Simulation summary

[HSE06 on r²SCAN+rVV10 geometries] tetragonal (P42/nmc) ZrO2 with Zn on 3.12% of the cation sites and compensating vacancies on 1.56% of the O sites, clamped to the polar phase's (001) plane at -2% biaxial strain, in its own lowest orientation, one quasi-random Zr31ZnO63 cell (remark: not checked against measurements): top of the occupied states relative to that of the polar orthorhombic Pca2_1 film, anion-aligned = -0.11 eV, conduction-band offset relative to the polar Pca21 film (anion-aligned) = 0.29 eV
[HSE06 on r²SCAN+rVV10 geometries] Pbca-ZrO2 (antipolar orthorhombic polymorph), coherent with the (011) plane of the polar phase at -2% biaxial strain, in its own most stable orientation (remark: not checked against measurements): top of the occupied states relative to that of the polar orthorhombic Pca2_1 film, anion-aligned = -0.12 eV, conduction-band offset relative to the polar Pca21 film (anion-aligned) = -0.20 eV
[HSE06 on r²SCAN+rVV10 geometries] yttrium-doped tetragonal HfO2 (space group P42/nmc) with Y on 6.25% of its cation sites and compensating vacancies on 1.56% of its O sites, coherent with the (111) plane of the polar phase at +3% biaxial strain, in its own most stable orientation, one SQS supercell (Hf30Y2O63) (remark: not checked against measurements; the tetragonal cell is distorted, and is tetragonal only on average): top of the occupied states relative to that of the polar orthorhombic Pca2_1 film, anion-aligned = -0.05 eV, conduction-band offset relative to the polar Pca21 film (anion-aligned) = 0.74 eV
[HSE06 on r²SCAN+rVV10 geometries] polar orthorhombic ZrO2 (space group 29) with cation-site Y at 12.5% and compensating O vacancies on 3.12% of the O sublattice, coherent with the (111) plane of the polar phase at +2% biaxial strain, in its own most stable orientation, one SQS supercell (Zr28Y4O62) (remark: not checked against measurements; the polar phase is strongly distorted; a more distorted form of the stress-free polar phase is lower; the best-oriented polar phase is strongly distorted): top of the occupied states relative to that of the polar orthorhombic Pca2_1 film, anion-aligned = 0.00 eV, conduction-band offset relative to the polar Pca21 film (anion-aligned) = 0.00 eV
[HSE06 on r²SCAN+rVV10 geometries] tetragonal (P42/nmc) Hf0.5Zr0.5O2, clamped to the polar phase's (101) plane at +2% biaxial strain, in its own lowest orientation, one quasi-random Hf16Zr16O64 cell (remark: not checked against measurements; the tetragonal cell is distorted, and is tetragonal only on average): top of the occupied states relative to that of the polar orthorhombic Pca2_1 film, anion-aligned = -0.21 eV, conduction-band offset relative to the polar Pca21 film (anion-aligned) = 0.12 eV
[HSE06 on r²SCAN+rVV10 geometries] tetragonal (P42/nmc) Hf0.5Zr0.5O2 with Ba on 3.12% of the cation sites and compensating vacancies on 1.56% of the O sites, clamped to the polar phase's (111) plane at 0% biaxial strain, in its own lowest orientation, one quasi-random Zr16Hf15BaO63 cell (remark: not checked against measurements; the tetragonal cell is distorted, and is tetragonal only on average): top of the occupied states relative to that of the polar orthorhombic Pca2_1 film, anion-aligned = -0.03 eV, conduction-band offset relative to the polar Pca21 film (anion-aligned) = 0.13 eV